Calculated properties

Ni2Sb3 (space group R-3c) was studied in r²SCAN, where its Re ε_r at 633 nm wavelength equals -5.2 and its imaginary dielectric function ε_2(633 nm) equals 26.

Within r²SCAN, Sr2Pd6AlP (space group R-3m) is found to have a Re ε_r at 633 nm wavelength of 0.68 and an imaginary dielectric function ε_2(633 nm) of 16.

NbV2Mo3 (space group P4/mmm) was studied in r²SCAN, where its Re ε_r at 633 nm wavelength equals -1.4 and its imaginary dielectric function ε_2(633 nm) equals 28.

Within r²SCAN, Zr2P3S (space group P4mm) is found to have a Re ε_r at 633 nm wavelength of 12 and an imaginary dielectric function ε_2(633 nm) of 23.

Within r²SCAN, CaY2Zn2 (space group Cmcm) is found to have a Re ε_r at 633 nm wavelength of -1.8 and an imaginary dielectric function ε_2(633 nm) of 15.

Within r²SCAN, ZrNiRhPt (space group Pmmm) is found to have a Re ε_r at 633 nm wavelength of 22 and an imaginary dielectric function ε_2(633 nm) of 29.

Y4PdTe2Se (space group P2/m) was studied in r2SCAN+rVV10, where its Re ε_r at 633 nm wavelength equals 2.9 and its imaginary dielectric function ε_2(633 nm) equals 5.7.

Ca3Pt8Ga (space group R3m) was studied in r²SCAN, where its Re ε_r at 633 nm wavelength equals 0.90 and its imaginary dielectric function ε_2(633 nm) equals 23.

V2WAl (space group P4/mmm) was studied in r²SCAN, where its Re ε_r at 633 nm wavelength equals 8.2 and its imaginary dielectric function ε_2(633 nm) equals 28.

Within r²SCAN, Pd2Cu (space group I4/mmm) is found to have a Re ε_r at 633 nm wavelength of -12 and an imaginary dielectric function ε_2(633 nm) of 17.

Within r²SCAN, Sr2Au6Al3 (space group R-3c) is found to have a Re ε_r at 633 nm wavelength of -8.0 and an imaginary dielectric function ε_2(633 nm) of 16.

YNiCuSn2 (space group I-4m2) was studied in r²SCAN, where its Re ε_r at 633 nm wavelength equals 2.9 and its imaginary dielectric function ε_2(633 nm) equals 13.

Within r2SCAN+rVV10, PtVSe5 (space group Cmcm) is found to have a Re ε_r at 633 nm wavelength of 5.9 and an imaginary dielectric function ε_2(633 nm) of 14.

Sc5Mg2Pd2Ag (space group P4/mbm) was studied in r²SCAN, where its Re ε_r at 633 nm wavelength equals -4.3 and its imaginary dielectric function ε_2(633 nm) equals 16.

Sc8C3OS3 (space group R-3m) was studied in r²SCAN, where its Re ε_r at 633 nm wavelength equals 7.7 and its imaginary dielectric function ε_2(633 nm) equals 5.4.

La3Co2B2N3 (space group I4/mmm) was studied in r²SCAN, where its Re ε_r at 633 nm wavelength equals 7.3 and its imaginary dielectric function ε_2(633 nm) equals 13.

SrRuSi3 (space group I4mm) was studied in r²SCAN, where its Re ε_r at 633 nm wavelength equals -9.4 and its imaginary dielectric function ε_2(633 nm) equals 16.

Within r²SCAN, Hf2CoAs2 (space group P63/mmc) is found to have a Re ε_r at 633 nm wavelength of 3.4 and an imaginary dielectric function ε_2(633 nm) of 26.

Within r²SCAN, CoNi2Ir (space group Pmm2) is found to have a Re ε_r at 633 nm wavelength of -13 and an imaginary dielectric function ε_2(633 nm) of 38.

AgRh2Te4 (space group Fd-3m) was studied in r2SCAN+rVV10, where its Re ε_r at 633 nm wavelength equals 8.2 and its imaginary dielectric function ε_2(633 nm) equals 18.

Within r²SCAN, LaSc2O4 (space group Fd-3m) is found to have a Re ε_r at 633 nm wavelength of 1.5 and an imaginary dielectric function ε_2(633 nm) of 0.63.

Ti5Ge3C (space group P63/mcm) was studied in r²SCAN, where its Re ε_r at 633 nm wavelength equals 8.0 and its imaginary dielectric function ε_2(633 nm) equals 22.

Sc2ZrAuN (space group P4/mmm) was studied in r²SCAN, where its Re ε_r at 633 nm wavelength equals 12 and its imaginary dielectric function ε_2(633 nm) equals 15.

ScHfCo2 (space group Fm-3m) was studied in r²SCAN, where its Re ε_r at 633 nm wavelength equals 9.4 and its imaginary dielectric function ε_2(633 nm) equals 14.